DFT results

When NiZr₃Ge₃ in #12 is calculated with r2SCAN meta-GGA, the ε″ (interband, 0.5 eV) is 59, the ε″ (interband, 0.75 eV) is 44, the ε″ (interband, 1 eV) is 34, the ε″ (interband, 1.25 eV) is 26, the ε″ (interband, 1.5 eV) is 25 and the ε″ (interband, 2 eV) is 18.
We ran r2SCAN meta-GGA on Zn₃Ta₄ in #191 and found that its ε″ (interband, 0.5 eV) is 63, its ε″ (interband, 0.75 eV) is 44, its ε″ (interband, 1 eV) is 41, its ε″ (interband, 1.25 eV) is 44, its ε″ (interband, 1.5 eV) is 31 and its ε″ (interband, 2 eV) is 24.
We ran r2SCAN meta-GGA on AuRh₂Ca₃ in #123 and found that its ε″ (interband, 0.5 eV) is 58, its ε″ (interband, 0.75 eV) is 66, its ε″ (interband, 1 eV) is 33, its ε″ (interband, 1.25 eV) is 24, its ε″ (interband, 1.5 eV) is 19 and its ε″ (interband, 2 eV) is 11.
When Sn₃NiSr in #107 is calculated with r2SCAN meta-GGA, the ε″ (interband, 0.5 eV) is 62, the ε″ (interband, 0.75 eV) is 48, the ε″ (interband, 1 eV) is 28, the ε″ (interband, 1.25 eV) is 22, the ε″ (interband, 1.5 eV) is 29 and the ε″ (interband, 2 eV) is 26.
When Cu₂BaGe₂ in #139 is calculated with r2SCAN meta-GGA, the ε″ (interband, 3 eV) is 8.8 and the ε″ (interband, 5 eV) is 7.4.
We ran r2SCAN meta-GGA on AuNi₂Fe in #139 and found that its ε″ (interband, 0.5 eV) is 52, its ε″ (interband, 0.75 eV) is 29, its ε″ (interband, 1 eV) is 26, its ε″ (interband, 1.25 eV) is 29, its ε″ (interband, 1.5 eV) is 36 and its ε″ (interband, 2 eV) is 25.
We ran r2SCAN meta-GGA on Ni₁₂NbSi₃ in #123 and found that its ε″ (interband, 3 eV) is 15 and its ε″ (interband, 5 eV) is 8.0.
When BaRh2Al3 in Cmcm is calculated with r2SCAN meta-GGA, the ε″ (interband, 3 eV) is 7.2 and the ε″ (interband, 5 eV) is 6.3.